Relaxed structures from a DFT study of these cases:
- an O vacancy with added F near the interface of amorphous La2O3 on amorphous SiO2
- an O vacancy near the interface of amorphous La2O3 on amorphous SiO2

They can include metastable forms and reference structures, such as a clean host or a free molecule. Learned potentials proposed many of the starting structures, and made any amorphous part.

A periodic cell (FLa36O124Si35, charge +1), relaxed in r2SCAN:
196
Lattice="11 0 0 0 11 0 0 0 26.0342" pbc="T T T"
Si 1.371 3.884 0.015
La 4.922 10.379 0.074
O 5.708 8.041 0.281
O 0.95 8.175 0.353
La 1.358 0.854 0.451
O 7.429 10.807 0.623
La 8.747 2.963 0.703
O 9.998 0.407 0.791
O 2.741 3.324 0.762
O 0.142 3.326 0.918
La 10.352 6.403 0.868
O 3.04 10.469 1.121
La 2.848 7.007 1.334
O 6.117 3.166 1.467
O 8.759 4.952 2.15
O 5.394 10.447 2.447
O 9.567 8.273 2.547
La 7.279 8.869 2.497
O 0.951 6.041 2.568
La 6.422 5.207 2.716
O 8.62 1.988 2.777
O 1.304 0.936 2.938
O 4.091 5.668 2.877
La 2.575 3.81 3.207
La 6.405 1.421 3.261
La 10.065 10.989 3.255
O 2.766 8.277 3.358
La 3.126 10.608 3.498
O 4.045 2.193 3.964
O 6.451 7.362 4.043
La 9.605 3.869 4.168
La 0.232 7.56 4.166
O 7.967 10.191 4.362
O 6.928 3.841 4.467
O 0.933 3.614 4.828
La 4.049 7.109 4.898
O 0.407 9.838 4.884
O 10.015 1.604 5.022
O 3.523 4.887 5.51
O 10.057 5.755 5.609
O 6.137 1.136 5.7
La 1.155 1.447 5.786
La 5.129 3.232 5.847
O 1.835 7.338 6.021
La 7.436 8.471 6.145
O 2.905 10.815 6.156
La 8.334 0.998 6.397
La 1.442 5.113 6.691
O 5.17 8.516 6.657
La 1.251 9.315 7.094
O 8.752 3.089 7.635
F 6.598 6.379 7.574
La 4.831 10.542 7.594
O 1.649 2.821 7.661
O 9.266 8.073 7.693
O 7.433 10.3 7.692
O 10.681 0.35 7.798
La 8.957 5.699 7.76
O 5.139 2.17 8.242
O 5.294 3.663 8.27
O 10.96 5.188 8.612
O 2.903 9.19 8.638
O 2.851 5.57 8.88
La 10.739 2.643 9.076
La 4.581 7.233 9.076
La 9.361 9.895 9.215
La 7.254 2.836 9.416
La 3.189 3.192 9.402
O 5.259 9.367 9.817
O 8.296 4.748 10.048
O 9.02 1.408 10.184
La 1.141 6.14 10.445
O 0.195 8.754 10.579
O 2.524 1.249 10.741
O 1.177 3.727 10.697
La 2.69 9.868 10.885
O 6.01 6.752 11.153
O 3.141 7.409 11.169
O 8.521 9.879 11.482
O 4.155 3.82 11.579
O 6.524 2.384 11.665
La 6.337 8.992 11.764
La 7.967 5.466 12.143
La 8.562 1.169 12.396
La 1.994 2.611 12.532
Si 5.382 3.204 12.467
O 4.685 10.593 12.46
O 10.619 6.3 12.629
La 10.293 8.806 12.732
La 4.239 6.178 12.788
O 0.049 1.492 13.095
O 1.911 5.096 13.149
O 1.562 9.814 13.136
O 8.861 3.458 13.23
O 6.006 4.501 13.196
O 4.586 2.134 13.448
O 8.161 7.647 13.38
Si 4.706 0.521 13.755
Si 0.553 5.672 13.808
O 5.658 7.761 13.938
O 9.55 10.722 14.112
Si 10.637 0.836 14.536
O 3.353 0.272 14.614
O 6.128 0.326 14.568
Si 7.116 7.78 14.629
Si 2.071 10.266 14.592
Si 9.456 3.565 14.724
O 10.756 4.559 14.696
O 0.948 6.909 14.854
O 0.897 0.155 15.323
O 9.923 2.109 15.31
O 3.502 6.373 15.404
O 2.523 8.931 15.407
O 7.38 9.173 15.424
O 8.268 4.141 15.683
O 7.407 6.616 15.721
Si 2.215 7.391 15.741
Si 6.705 10.546 15.894
O 5.631 4.78 16.169
Si 7.224 5.163 16.378
Si 4.217 5.431 16.585
O 7.798 0.44 16.679
O 3.096 4.317 16.935
O 5.443 10.272 16.868
O 2.058 7.321 17.354
O 0.945 2.926 17.726
O 4.461 6.423 17.841
Si 8.272 1.17 18.036
O 7.575 5.178 17.971
O 9.881 1.355 18.115
O 7.546 2.608 18.175
Si 2.368 3.55 18.163
Si 3.313 7.441 18.396
Si 5.171 9.896 18.413
O 3.894 8.927 18.486
O 3.388 2.379 18.598
Si 10.737 2.575 18.755
O 9.736 3.846 18.929
Si 8.113 3.954 18.888
O 6.508 9.176 19.03
O 4.827 0.244 19.24
O 7.85 0.357 19.358
O 1.983 4.55 19.388
Si 3.749 1.317 19.758
O 2.86 6.963 19.845
Si 7.582 9.918 20.003
O 2.417 0.535 20.239
O 0.366 2.188 20.207
O 9.019 9.199 20.246
O 7.566 4.054 20.405
Si 2.522 5.548 20.537
O 4.38 2.182 20.981
Si 1.089 1.002 21.053
O 3.871 4.851 21.093
O 0.026 10.8 21.132
O 0.319 8.205 21.223
Si 10.242 9.409 21.317
O 6.796 10.122 21.398
O 1.493 5.93 21.741
Si 4.384 3.536 21.857
Si 7.436 3.785 21.984
Si 1.329 7.477 22.264
O 2.857 8.085 22.269
O 8.015 2.325 22.441
O 5.864 3.819 22.413
O 1.617 1.514 22.498
O 8.154 4.968 22.799
O 9.547 9.428 22.768
Si 6.296 10.07 22.899
O 4.749 9.666 23.137
O 3.459 3.332 23.177
Si 3.872 8.336 23.479
O 6.379 0.531 23.595
Si 2.431 2.165 23.74
O 7.169 9.008 23.749
Si 7.581 1.62 23.848
O 4.909 7.154 23.832
O 0.818 7.752 23.773
Si 8.756 8.689 23.939
O 9.01 7.113 23.977
Si 8.343 5.652 24.247
O 8.804 0.812 24.562
O 1.318 2.943 24.659
O 3.359 1.313 24.756
O 0.982 10.32 24.755
O 7.044 2.71 24.88
O 3.048 8.627 24.865
O 6.913 5.934 24.998
Si 1.338 8.801 24.962
O 9.269 4.874 25.27
Si 5.553 6.778 25.302
O 9.175 9.273 25.389
La 4.884 3.426 25.612
O 1.404 5.461 25.87
Si 8.848 10.803 25.885
O 4.596 5.7 26.028

A periodic cell (FLa36O124Si35, charge -1), relaxed in r2SCAN:
196
Lattice="11 0 0 0 11 0 0 0 26.0342" pbc="T T T"
Si 1.35 3.88 0.048
La 4.853 10.441 0.081
O 5.69 8.089 0.239
O 0.917 8.178 0.341
La 1.3 0.863 0.48
O 7.37 10.829 0.544
O 9.936 0.415 0.804
La 8.695 2.98 0.787
O 2.706 3.313 0.815
O 0.095 3.284 0.876
La 10.306 6.407 0.934
O 2.966 10.444 1.097
La 2.795 7.005 1.395
O 6.093 3.224 1.499
O 8.761 4.936 2.207
La 7.217 8.945 2.407
O 5.346 10.531 2.419
O 9.475 8.216 2.544
O 0.9 6.093 2.597
La 6.419 5.289 2.75
O 8.578 2.01 2.839
O 1.27 0.937 2.919
O 4.058 5.656 2.905
La 10.025 0.016 3.293
La 2.644 3.759 3.338
La 6.343 1.486 3.426
O 2.777 8.274 3.369
La 3.082 10.593 3.511
O 6.375 7.451 3.952
O 4.058 2.171 4.095
La 0.121 7.514 4.247
La 9.506 3.848 4.337
O 7.877 10.223 4.298
O 6.891 4.021 4.508
O 0.341 9.793 4.847
O 0.92 3.59 4.885
La 4.001 7.091 4.946
O 10.036 1.565 5.057
O 3.525 4.851 5.577
O 9.978 5.749 5.649
O 6.367 1.41 5.747
La 1.168 1.427 5.855
O 1.794 7.289 6.035
La 7.452 8.528 5.985
O 2.937 10.682 6.006
La 5.286 3.426 6.152
La 8.465 0.975 6.585
La 1.393 5.07 6.745
O 5.272 8.142 6.781
La 1.215 9.318 7.083
O 8.763 3.183 7.469
O 9.223 8.055 7.455
O 7.353 10.194 7.627
O 10.634 0.15 7.69
O 1.465 2.77 7.736
La 4.833 10.45 7.68
La 8.825 5.74 7.89
O 6.265 4.978 8.058
O 4.971 1.988 8.241
O 10.91 5.277 8.619
O 2.816 9.65 8.617
O 2.876 5.368 8.829
La 4.783 6.784 9.009
La 10.522 2.828 9.19
La 6.99 2.963 9.177
La 9.304 9.695 9.168
La 3.153 2.929 9.366
O 5.242 9.072 9.716
O 8.793 1.344 9.891
O 8.628 4.385 10.088
F 8.551 7.389 10.345
La 1.183 6.059 10.455
O 0.278 8.779 10.484
O 1.137 3.671 10.731
O 2.591 1.19 10.874
La 2.725 9.753 10.859
O 5.971 6.497 11.111
O 3.136 7.275 11.114
O 8.501 9.957 11.435
O 6.493 2.44 11.487
O 4.119 3.804 11.519
La 6.434 8.802 11.581
La 8.039 5.449 11.968
La 8.504 1.204 12.146
Si 5.375 3.193 12.374
O 4.871 10.497 12.369
La 2.004 2.572 12.559
O 10.686 6.292 12.617
La 10.242 8.781 12.588
La 4.251 6.106 12.772
O 10.98 1.48 12.945
O 1.521 9.678 13.087
O 8.83 3.453 13.184
O 5.994 4.448 13.167
O 1.933 5.045 13.218
O 4.628 2.061 13.332
O 8.188 7.618 13.365
Si 4.755 0.45 13.636
Si 0.564 5.651 13.822
O 5.676 7.732 13.861
O 9.494 10.711 14.002
O 3.347 0.197 14.419
Si 10.579 0.823 14.388
Si 2.038 10.227 14.495
O 6.1 0.322 14.579
Si 7.119 7.756 14.577
Si 9.424 3.543 14.666
O 10.712 4.556 14.685
O 0.949 6.866 14.9
O 0.885 0.188 15.165
O 9.926 2.089 15.232
O 3.52 6.406 15.424
O 2.479 8.951 15.416
O 7.35 9.137 15.416
O 8.25 4.093 15.671
O 7.39 6.593 15.689
Si 2.211 7.402 15.745
Si 6.693 10.523 15.865
O 5.619 4.767 16.175
Si 7.222 5.141 16.34
Si 4.22 5.444 16.585
O 7.788 0.41 16.672
O 3.088 4.334 16.94
O 5.438 10.255 16.864
O 2.067 7.336 17.365
O 0.959 2.904 17.72
O 7.581 5.17 17.942
O 4.467 6.417 17.859
Si 8.27 1.161 18.008
O 9.881 1.347 18.09
O 7.548 2.601 18.163
Si 2.365 3.561 18.161
Si 3.32 7.44 18.403
Si 5.175 9.896 18.406
O 3.902 8.924 18.515
O 3.398 2.406 18.614
Si 10.739 2.561 18.734
O 9.746 3.84 18.896
Si 8.122 3.953 18.86
O 6.512 9.183 19.03
O 4.825 0.251 19.227
O 7.857 0.367 19.346
O 1.949 4.559 19.38
Si 3.756 1.325 19.759
O 2.857 6.957 19.849
Si 7.582 9.935 19.998
O 2.418 0.549 20.235
O 0.353 2.179 20.197
O 9.02 9.215 20.239
O 7.603 4.067 20.389
Si 2.499 5.545 20.536
O 4.396 2.172 20.987
Si 1.091 1.012 21.059
O 3.836 4.827 21.083
O 0.037 10.801 21.141
O 0.3 8.204 21.21
Si 10.236 9.416 21.319
O 6.794 10.149 21.386
O 1.475 5.937 21.739
Si 4.387 3.532 21.859
Si 7.445 3.809 21.971
O 2.831 8.109 22.245
Si 1.312 7.487 22.261
O 8.002 2.349 22.443
O 5.87 3.862 22.364
O 1.625 1.537 22.495
O 8.156 4.986 22.796
O 9.533 9.434 22.761
Si 6.279 10.095 22.886
O 4.728 9.689 23.088
O 3.486 3.318 23.186
Si 3.843 8.373 23.461
O 6.361 0.557 23.568
O 7.149 9.022 23.72
Si 2.439 2.17 23.758
O 4.869 7.181 23.809
O 0.8 7.762 23.763
Si 7.555 1.649 23.855
Si 8.732 8.702 23.935
O 8.979 7.127 23.969
Si 8.309 5.668 24.258
O 8.791 0.834 24.534
O 1.341 2.969 24.66
O 0.928 10.331 24.744
O 3.35 1.3 24.767
O 3.017 8.672 24.835
O 6.999 2.725 24.885
O 6.859 5.958 24.961
Si 1.307 8.819 24.963
O 9.207 4.896 25.302
Si 5.51 6.814 25.286
O 9.147 9.296 25.375
La 4.857 3.463 25.701
O 1.374 5.456 25.91
Si 8.81 10.83 25.861
O 4.552 5.748 26.022

A periodic cell (FLa36O124Si35, charge +1), relaxed in r2SCAN:
196
Lattice="11 0 0 0 11 0 0 0 26.0342" pbc="T T T"
Si 1.412 3.893 0.043
O 4.61 5.773 0.022
La 4.939 10.444 0.028
O 5.758 8.102 0.258
O 0.97 8.209 0.341
La 1.39 0.861 0.465
O 7.452 10.866 0.578
La 8.783 2.994 0.712
O 10.021 0.439 0.791
O 2.788 3.336 0.785
O 0.179 3.327 0.933
La 10.384 6.434 0.862
O 3.064 10.436 1.099
La 2.861 7.078 1.353
O 6.132 3.277 1.465
O 8.828 4.987 2.135
La 7.313 8.976 2.427
O 5.425 10.552 2.41
O 9.58 8.29 2.545
O 0.984 6.097 2.56
La 6.481 5.359 2.655
O 8.658 2.051 2.811
O 4.133 5.753 2.909
O 1.367 0.906 2.959
La 2.7 3.89 3.24
La 10.105 0.027 3.266
La 6.417 1.551 3.266
O 2.759 8.322 3.388
La 3.221 10.602 3.469
O 6.445 7.497 3.98
O 4.073 2.266 4.104
La 9.658 3.926 4.157
La 0.253 7.576 4.187
O 7.998 10.241 4.327
O 6.95 4.11 4.446
O 1.015 3.697 4.809
La 4.069 7.147 4.946
O 0.324 9.83 4.949
O 10.174 1.66 5.011
O 6.431 1.459 5.578
O 3.58 4.948 5.572
O 10.029 5.79 5.627
La 1.333 1.511 5.673
La 5.305 3.422 5.944
La 7.53 8.496 6.02
O 1.83 7.353 6.064
O 2.997 10.696 6.113
La 8.49 0.991 6.388
La 1.459 5.117 6.737
O 5.371 8.151 6.816
La 1.319 9.388 7.1
O 7.418 10.289 7.548
O 1.596 2.756 7.644
O 8.759 3.055 7.633
La 4.934 10.397 7.732
La 8.893 5.602 7.786
O 8.996 7.936 7.809
O 10.632 0.242 7.88
F 6.247 4.921 7.916
O 5.034 2.099 7.997
O 10.914 5.163 8.6
O 2.989 9.168 8.675
O 2.859 5.394 8.889
La 10.677 2.552 9.076
La 4.583 7.088 9.132
La 9.241 9.83 9.218
O 5.077 1.385 9.292
La 7.098 2.877 9.333
La 3.16 2.984 9.394
O 5.48 9.161 9.742
O 8.848 1.397 10.107
O 8.311 4.693 10.082
La 1.127 6.002 10.464
O 0.174 8.801 10.588
O 1.134 3.658 10.685
O 2.315 1.176 10.759
La 2.514 9.799 10.894
O 3.101 7.344 11.14
O 5.961 6.64 11.196
O 4.119 3.777 11.532
O 8.473 9.855 11.492
O 6.558 2.492 11.665
La 6.31 8.925 11.782
La 7.904 5.378 12.157
La 8.504 1.171 12.337
O 4.624 10.526 12.412
La 1.936 2.568 12.544
Si 5.336 3.191 12.453
O 10.587 6.277 12.639
La 10.221 8.779 12.739
La 4.191 6.145 12.819
O 10.989 1.459 13.086
O 1.865 5.061 13.138
O 1.49 9.734 13.157
O 8.835 3.419 13.258
O 5.892 4.474 13.259
O 4.552 2.066 13.38
O 8.105 7.609 13.376
Si 4.654 0.457 13.707
Si 0.517 5.647 13.817
O 5.611 7.728 13.971
O 9.477 10.707 14.105
O 6.068 0.262 14.536
Si 10.576 0.804 14.528
O 3.292 0.237 14.563
Si 7.078 7.75 14.64
Si 2.015 10.223 14.593
Si 9.434 3.533 14.746
O 10.729 4.533 14.711
O 0.928 6.874 14.869
O 0.84 0.117 15.311
O 9.911 2.083 15.332
O 3.476 6.347 15.421
O 2.494 8.908 15.423
O 7.351 9.146 15.432
O 8.248 4.111 15.706
O 7.395 6.589 15.728
Si 2.19 7.366 15.757
Si 6.672 10.527 15.878
O 5.617 4.76 16.199
Si 7.209 5.142 16.394
O 7.759 0.451 16.646
Si 4.204 5.417 16.603
O 5.425 10.26 16.875
O 3.083 4.305 16.96
O 2.04 7.306 17.371
O 0.943 2.903 17.739
O 4.45 6.42 17.85
Si 8.254 1.163 18.009
O 7.572 5.172 17.984
O 9.864 1.344 18.102
O 7.532 2.601 18.184
Si 2.359 3.534 18.186
Si 3.301 7.433 18.406
Si 5.164 9.881 18.42
O 3.88 8.919 18.5
O 3.389 2.373 18.622
Si 10.726 2.552 18.757
O 9.73 3.827 18.934
Si 8.109 3.945 18.894
O 6.498 9.152 19.035
O 4.829 0.23 19.252
O 7.84 0.332 19.321
O 1.967 4.532 19.412
Si 3.76 1.308 19.776
O 2.851 6.948 19.854
Si 7.587 9.902 19.986
O 0.354 2.166 20.21
O 9.031 9.194 20.233
O 2.428 0.533 20.265
O 7.566 4.066 20.411
Si 2.519 5.535 20.55
O 4.404 2.172 20.995
Si 1.093 0.999 21.069
O 3.874 4.839 21.093
O 0.04 10.79 21.145
O 0.328 8.196 21.214
Si 10.251 9.399 21.308
O 6.821 10.125 21.389
O 1.506 5.929 21.764
Si 4.397 3.532 21.864
Si 7.443 3.809 21.99
Si 1.345 7.484 22.261
O 2.873 8.095 22.258
O 8.031 2.354 22.445
O 5.872 3.835 22.425
O 1.621 1.527 22.511
O 8.155 4.998 22.801
O 9.555 9.418 22.758
Si 6.321 10.081 22.888
O 4.769 9.685 23.121
O 3.477 3.329 23.186
Si 3.889 8.357 23.465
O 6.412 0.541 23.585
O 7.184 9.017 23.747
Si 7.604 1.64 23.848
Si 2.45 2.164 23.752
O 4.928 7.177 23.827
O 0.833 7.779 23.767
Si 8.77 8.703 23.945
O 9.02 7.128 24.015
Si 8.35 5.665 24.258
O 8.85 0.845 24.537
O 1.355 2.946 24.687
O 0.999 10.352 24.749
O 3.384 1.305 24.761
O 3.066 8.657 24.847
O 7.056 2.711 24.893
Si 1.358 8.833 24.949
O 6.913 5.938 25.007
O 9.28 4.88 25.269
Si 5.573 6.826 25.303
O 9.198 9.307 25.383
La 4.916 3.503 25.608
O 1.442 5.47 25.887
Si 8.882 10.845 25.863

A periodic cell (FLa36O124Si35, charge +1), relaxed in r2SCAN:
196
Lattice="11 0 0 0 11 0 0 0 26.0342" pbc="T T T"
Si 1.373 3.9 -0.002
O 4.676 5.727 0.11
La 4.883 10.427 0.092
O 5.739 8.091 0.284
O 0.926 8.181 0.346
La 1.34 0.895 0.419
O 7.417 10.807 0.574
La 8.726 2.962 0.742
O 9.974 0.431 0.797
O 2.729 3.342 0.768
O 0.124 3.337 0.866
La 10.316 6.391 0.852
O 2.993 10.514 1.139
La 2.809 7.021 1.349
O 6.038 3.177 1.405
O 8.725 4.909 2.161
O 9.501 8.184 2.435
La 7.276 8.971 2.44
O 5.374 10.521 2.448
La 6.311 5.297 2.514
O 0.919 6.104 2.557
O 8.52 1.985 2.846
O 1.271 1.075 2.916
O 3.988 5.643 2.928
La 10.1 0.107 3.241
La 6.232 1.576 3.265
La 2.459 3.823 3.27
O 2.796 8.296 3.346
La 3.017 10.633 3.528
O 6.339 7.354 3.845
O 3.954 2.272 4.072
La 0.141 7.605 4.113
La 9.317 3.937 4.309
O 6.794 3.978 4.319
O 8.103 9.915 4.521
O 0.532 9.872 4.69
O 0.754 3.822 4.924
La 4 7.088 4.893
O 10.037 1.654 5.025
O 6.26 1.27 5.646
O 3.453 4.897 5.609
O 9.388 6.103 5.596
La 1.121 1.604 5.851
La 5.222 3.409 5.931
La 7.526 7.967 5.863
O 1.728 7.348 5.961
O 2.918 10.876 6.16
La 8.392 0.719 6.32
O 5.318 8.462 6.653
La 1.414 5.194 6.798
La 1.325 9.411 7.016
F 6.327 5.853 7.106
O 8.649 3.012 7.521
O 10.615 0.062 7.638
La 4.912 10.49 7.604
O 1.435 2.887 7.763
La 8.685 5.613 7.949
O 8.605 8.021 7.977
O 4.915 2.072 8.18
O 7.345 0.064 8.304
O 5.283 3.506 8.387
O 10.846 5.375 8.635
O 2.918 9.155 8.618
O 2.809 5.579 8.863
La 4.578 7.189 9.043
La 7.189 2.276 9.26
La 10.55 2.913 9.251
La 9.31 9.905 9.296
La 3.104 3.165 9.421
O 5.237 9.305 9.806
O 8.448 4.374 10.041
O 9.18 1.317 10.297
La 1.127 6.245 10.469
O 0.194 8.662 10.634
O 1.142 3.782 10.749
O 2.549 1.238 10.794
La 2.735 9.857 10.89
O 6.072 6.652 11.032
O 3.194 7.391 11.167
O 6.514 2.298 11.596
O 4.14 3.783 11.563
O 8.515 9.843 11.57
La 6.361 8.901 11.723
La 7.976 5.315 12.03
Si 5.39 3.137 12.396
La 8.575 1.142 12.456
O 4.729 10.522 12.457
La 2.005 2.601 12.573
O 10.677 6.261 12.629
La 4.261 6.101 12.766
La 10.29 8.759 12.79
O 0.075 1.491 13.144
O 6.034 4.427 13.129
O 1.58 9.795 13.139
O 1.967 5.065 13.214
O 8.881 3.427 13.257
O 4.601 2.084 13.403
O 8.188 7.517 13.356
Si 4.737 0.478 13.734
Si 0.587 5.643 13.827
O 5.683 7.678 13.881
O 9.592 10.699 14.16
O 3.388 0.241 14.6
O 6.157 0.319 14.561
Si 10.67 0.823 14.577
Si 7.136 7.707 14.587
Si 2.097 10.247 14.591
Si 9.477 3.548 14.748
O 10.781 4.535 14.713
O 0.958 6.897 14.863
O 0.942 0.145 15.346
O 9.937 2.092 15.348
O 7.393 9.137 15.328
O 3.523 6.362 15.399
O 2.547 8.914 15.41
O 8.286 4.129 15.698
O 7.397 6.603 15.746
Si 2.235 7.376 15.739
Si 6.732 10.496 15.861
O 5.634 4.751 16.154
Si 7.225 5.14 16.38
Si 4.225 5.41 16.577
O 7.818 0.371 16.681
O 5.471 10.197 16.832
O 3.094 4.302 16.922
O 2.072 7.299 17.351
O 0.943 2.911 17.712
O 4.47 6.39 17.843
Si 8.282 1.128 18.028
O 7.561 5.144 17.977
O 9.89 1.319 18.111
O 7.552 2.567 18.16
Si 2.363 3.541 18.151
Si 3.327 7.418 18.392
Si 5.189 9.866 18.384
O 3.908 8.903 18.477
O 3.384 2.372 18.591
Si 10.741 2.547 18.742
O 9.732 3.812 18.922
Si 8.109 3.915 18.879
O 6.519 9.152 19.02
O 4.837 0.231 19.183
O 7.86 0.332 19.361
O 1.973 4.545 19.373
Si 3.765 1.296 19.73
O 2.869 6.952 19.844
Si 7.587 9.892 20
O 2.44 0.514 20.231
O 0.382 2.164 20.19
O 9.025 9.17 20.241
O 7.564 4.025 20.396
Si 2.527 5.533 20.525
Si 1.101 0.976 21.033
O 4.413 2.154 20.952
O 3.882 4.824 21.053
O 0.041 10.773 21.106
O 0.333 8.181 21.212
Si 10.255 9.383 21.301
O 6.792 10.091 21.39
O 1.516 5.916 21.746
Si 4.396 3.513 21.821
Si 7.436 3.784 21.979
Si 1.344 7.466 22.262
O 2.87 8.078 22.278
O 8.022 2.334 22.449
O 5.862 3.81 22.406
O 1.614 1.491 22.485
O 8.135 4.988 22.783
O 9.565 9.408 22.756
Si 6.313 10.045 22.9
O 3.457 3.313 23.132
O 4.767 9.645 23.159
Si 3.867 8.335 23.503
O 6.404 0.51 23.584
Si 2.428 2.16 23.712
O 7.189 8.969 23.73
Si 7.583 1.621 23.849
O 0.825 7.757 23.767
O 4.869 7.129 23.884
Si 8.779 8.676 23.934
O 9.044 7.1 24.004
Si 8.341 5.648 24.241
O 8.824 0.83 24.548
O 1.338 2.963 24.633
O 3.356 1.317 24.74
O 0.963 10.331 24.751
O 7.021 2.694 24.884
O 3.036 8.654 24.878
O 6.92 5.962 24.997
Si 1.322 8.812 24.961
O 9.239 4.837 25.26
Si 5.571 6.808 25.337
O 9.193 9.289 25.371
La 4.848 3.448 25.55
O 1.413 5.477 25.854
Si 8.848 10.815 25.861

A periodic cell (FLa36O124Si35, charge -1), relaxed in r2SCAN:
196
Lattice="11 0 0 0 11 0 0 0 26.0342" pbc="T T T"
Si 1.28 3.907 0.071
La 4.835 10.419 0.088
O 5.651 8.074 0.226
O 0.887 8.191 0.334
La 1.271 0.88 0.467
O 7.337 10.857 0.576
O 9.911 0.429 0.806
La 8.625 3.005 0.777
O 0.026 3.296 0.892
O 2.644 3.383 0.851
La 10.244 6.459 0.929
O 2.949 10.471 1.088
La 2.746 6.949 1.36
O 6.041 3.227 1.556
O 8.673 4.991 2.175
La 7.225 8.936 2.439
O 5.317 10.497 2.434
O 9.498 8.33 2.543
O 0.791 6.021 2.611
O 8.562 2.024 2.828
O 1.238 0.965 2.875
La 6.393 5.237 2.922
O 4.053 5.703 2.882
La 10.03 0.051 3.284
O 2.618 8.268 3.282
La 6.334 1.427 3.42
La 2.652 3.798 3.374
La 3.019 10.564 3.497
O 6.409 7.457 4.006
O 4.043 2.212 4.17
La 9.677 3.939 4.18
La 0.222 7.62 4.22
O 7.888 10.287 4.283
O 6.96 3.866 4.613
O 0.447 9.937 4.933
O 10.042 1.678 5.035
O 0.992 3.606 4.968
La 4.012 7.295 4.958
O 9.855 5.843 5.54
O 3.672 4.963 5.569
O 6.133 1.197 5.768
O 3.409 9.915 5.822
O 1.801 7.253 5.919
La 1.046 1.367 5.969
La 5.235 3.347 6.135
La 7.506 8.531 6.06
La 8.362 1.113 6.464
La 1.618 5.073 6.819
O 5.45 8.013 6.892
La 1.587 9.261 7.205
O 8.635 3.178 7.586
O 7.457 10.316 7.613
La 4.952 10.591 7.552
O 10.52 0.449 7.687
O 1.456 2.77 7.732
La 8.918 5.688 7.743
O 9.041 8 7.762
F 6.313 5.021 7.942
O 5.149 2.119 8.263
O 2.8 10.927 8.477
O 10.967 5.237 8.559
O 2.405 7.868 8.776
O 3.054 5.069 8.866
La 4.611 6.925 9.007
La 9.373 9.939 9.14
La 10.551 2.836 9.19
La 3.114 2.557 9.399
La 7.034 2.991 9.352
O 4.997 9.221 9.711
O 8.798 1.431 10.051
O 8.531 4.643 10.086
La 1.395 6.077 10.308
O 0.18 8.998 10.498
O 1.148 3.608 10.72
La 2.708 9.79 10.658
O 2.589 1.13 11.144
O 6.162 6.609 11.072
O 3.278 7.267 11.282
O 8.443 9.847 11.369
O 4.128 3.747 11.532
O 6.468 2.333 11.582
La 6.293 8.873 11.6
La 8.04 5.44 12.11
La 8.445 1.113 12.261
Si 5.355 3.155 12.417
O 4.865 10.572 12.388
La 1.948 2.622 12.632
O 10.702 6.34 12.563
La 10.319 8.834 12.597
La 4.277 6.081 12.835
O 10.926 1.442 12.947
O 1.603 9.678 13.047
O 6.033 4.429 13.146
O 8.795 3.381 13.202
O 1.953 5.087 13.205
O 8.208 7.66 13.34
O 4.613 2.101 13.456
Si 4.755 0.479 13.683
Si 0.565 5.681 13.768
O 5.698 7.752 13.877
O 9.49 10.68 14.064
Si 10.589 0.801 14.406
O 3.397 0.164 14.512
Si 2.08 10.21 14.473
O 6.148 0.324 14.571
O 10.711 4.546 14.589
Si 7.152 7.782 14.567
Si 9.438 3.516 14.663
O 0.924 6.857 14.898
O 0.913 0.167 15.139
O 9.964 2.083 15.257
O 3.508 6.389 15.422
O 2.468 8.926 15.411
O 7.369 9.138 15.447
O 7.439 6.585 15.643
O 8.279 4.095 15.672
Si 2.194 7.384 15.739
Si 6.717 10.534 15.874
O 5.638 4.792 16.155
Si 7.245 5.152 16.326
Si 4.228 5.442 16.584
O 7.814 0.423 16.675
O 3.112 4.317 16.94
O 5.455 10.294 16.869
O 2.058 7.314 17.361
O 0.956 2.913 17.721
O 7.592 5.191 17.93
O 4.469 6.42 17.853
Si 8.271 1.18 18.016
O 9.88 1.357 18.12
O 7.554 2.625 18.15
Si 2.362 3.572 18.165
Si 3.317 7.444 18.39
Si 5.161 9.914 18.401
O 3.893 8.933 18.473
O 3.379 2.42 18.652
Si 10.74 2.58 18.745
O 9.748 3.86 18.897
Si 8.124 3.973 18.856
O 6.491 9.2 19.04
O 4.793 0.255 19.237
O 7.823 0.397 19.349
O 1.93 4.6 19.352
Si 3.733 1.328 19.786
O 2.872 6.977 19.846
Si 7.554 9.965 20.004
O 0.355 2.21 20.21
O 8.995 9.253 20.246
O 2.395 0.553 20.264
O 7.597 4.081 20.381
Si 2.482 5.569 20.523
O 4.374 2.169 21.019
Si 1.072 1.036 21.082
O 3.799 4.823 21.077
O 0.267 8.236 21.207
O 0.003 10.838 21.171
Si 10.205 9.449 21.332
O 6.765 10.184 21.39
O 1.449 5.967 21.716
Si 4.363 3.546 21.869
Si 7.425 3.834 21.965
Si 1.282 7.513 22.25
O 2.795 8.146 22.23
O 5.849 3.894 22.346
O 1.604 1.57 22.515
O 7.972 2.375 22.456
O 8.139 5.012 22.785
O 9.495 9.45 22.771
Si 6.238 10.131 22.884
O 4.684 9.73 23.077
O 3.467 3.35 23.204
Si 3.812 8.403 23.442
O 6.316 0.591 23.571
O 7.105 9.062 23.727
Si 2.414 2.209 23.777
O 4.854 7.222 23.767
O 0.771 7.771 23.755
Si 7.509 1.679 23.864
Si 8.684 8.728 23.944
O 8.923 7.153 23.989
Si 8.264 5.684 24.255
O 8.739 0.864 24.555
O 1.308 2.997 24.682
O 0.902 10.34 24.731
O 3.321 1.343 24.794
O 2.989 8.68 24.825
O 6.944 2.752 24.893
O 6.802 5.946 24.937
Si 1.28 8.829 24.955
O 9.165 4.917 25.301
Si 5.46 6.818 25.251
O 9.098 9.32 25.386
La 4.806 3.477 25.747
O 1.277 5.479 25.906
O 4.457 5.758 25.929
Si 8.77 10.853 25.879
